DFT results

| formula | symmetry | method | energy spacing of the two uppermost valence bands [eV] |
|---|---|---|---|
| BeHgSe2 | P-4m2, tetragonal | DFT-r2SCAN | 0.00 |
| C11H9F3N2O3 | P-1, triclinic | r2SCAN+rVV10 | 0.05 |
| Cl3K2N3O6Pt | P21/m, monoclinic | DFT-r2SCAN | 0.00 |
| BaF8HfNa2 | P2/m, monoclinic | DFT-r2SCAN | 0.57 |
| IrPaSn | F-43m, cubic | DFT-r2SCAN | 0.00 |
| Ac2CaO6Zr | P21/c, monoclinic | DFT-r2SCAN | 0.00 |
| C6H10N2Na2O10S2Zn | P21/c, monoclinic | r2SCAN+rVV10 | 0.00 |
| Tl2SnF4 | P21/m | DFT-r2SCAN | 1.00 |
| CClLaN2 | P21/m, monoclinic | DFT-r2SCAN | 0.00 |
| O6Sc2Te | P42/mnm, tetragonal | DFT-r2SCAN | 0.25 |
| Na3Sm2YS6 | C2/m | DFT-r2SCAN | 0.00 |
| ordered RbI0.8Br0.2 | Immm, orthorhombic | r2SCAN+rVV10 | 0.00 |